{"compound": "Sn2BiTaO6", "space_group": "R3", "method": "r²SCAN+rVV10", "a-axis lattice constant [Å]": 5.546, "lattice constant c [Å]": 19.90}
{"compound": "Cl₆MgRbRh (112̄0)", "space_group": "P312, no. 149", "system": "9.4 Å film", "method": "DFT (PBEsol)", "surface energy γ [J m⁻²]": 0.37}
{"compound": "Ag₈Cu", "system": "(100)-oriented slab, about 9 Å thick ({731} on the underlying cubic axes)", "method": "DFT (r2SCAN)", "near-Fermi-level density of states (DOS, window half-width ≈ 0.2 eV) [states/eV per atom]": 0.257}
{"compound": "Br₃GeIn", "space_group": "P1̄, no. 2", "system": "neutral germanium vacancy, 30-atom cell", "method": "DFT (PBEsol)", "mean radial displacement of the defect's first coordination shell (positive outward) [Å]": 0.143, "largest displacement of a host atom [Å]": 0.808}